First-principles data

* NaAlHfPbO6 (space group R3): hybrid DFT (HSE06) cell volume per atom 11.8 A^3/atom
* Hf-Au-In-Ga compound Hf4Au4In3Ga (space group P-43m, cubic): HSE12 electron effective mass 0.31 m₀
* Cd4HgSeTe4 (space group I-4, tetragonal), -2.4% uniaxial strain parallel to [110]: hybrid DFT (HSE06) lowest optical-branch frequency at the BZ center (negative for an imaginary mode) 34.47 cm^-1
* BaCu2O4 (space group I41/a): hybrid DFT (HSE06) (remark: doubtful) hole effective mass (harmonic mean over directions) 2.071 m₀
* ScNaSSe (space group R3m, rhombohedral): SevenNet-l3i5 (machine-learned potential) (remark: without LO-TO splitting) top zone-centre optical mode 312 cm^-1
* Nb-V-W compound NbVW2 (space group P4/mmm, tetragonal): optPBE-vdW (remark: without LO-TO splitting) top zone-centre optical mode 310 cm^-1
* Cs4Pt2S2TeSe (space group Cm, monoclinic): DFT (PBEsol) (remark: without LO-TO splitting) top zone-centre optical mode 310 cm^-1
* lutetium copper silicide (LuCuSi) (space group P6_3mc, hexagonal): DFT (LDA) density of states within about 0.2 eV of the Fermi energy 0.177 states/eV per atom
* scandium gallium nitride (Sc2GaN3) (space group I4/mmm, tetragonal), +1% equibiaxial strain in (001): DFT (LDA) computed band gap 0.35 eV
* CdMg5S4Te2 (space group P3m1, trigonal): DFT (PBEsol) heat of formation -1.05 eV atom⁻¹
* Cd3STe2 (space group Imm2, orthorhombic), -3% equibiaxial strain in (001): DFT (PBEsol) strain energy E_s 8.228 meV/atom, average in-plane normal stress (+ tensile, − compressive) -1.387 GPa
* Cr-Mo compound CrMo4 (space group R-3m, rhombohedral): DFT (LDA) density of states within about 0.2 eV of the Fermi energy 0.681 states/eV per atom
* potassium cadmium chloride (K2CdCl4) (space group C2/m, monoclinic): DFT (PBEsol) Voigt–Reuss–Hill shear modulus 9.15 GPa, E_VRH 23.27 GPa, maximum phonon frequency at Γ (simulation cell) 236.7 cm^-1, Poisson's ratio ν_H in the Hill approximation 0.271, longitudinal acoustic velocity (polycrystalline average) 3.147 km/s, S-wave velocity of the polycrystalline material 1.763 km/s
* strontium rhodium arsenide (SrRh2As2) (space group P3_221, trigonal), constrained to the SrRh2P2 lattice: HSE12s computed band gap 0.28 eV
* Rb2LiAlF6 (space group P-3m1): DFT (LDA) heat of formation -3.38 eV atom⁻¹
* manganese rhenium gallium silicide (Mn3ReGa4Si4) (space group I4mm, tetragonal): SOGGA11 heat of formation -0.19 eV atom⁻¹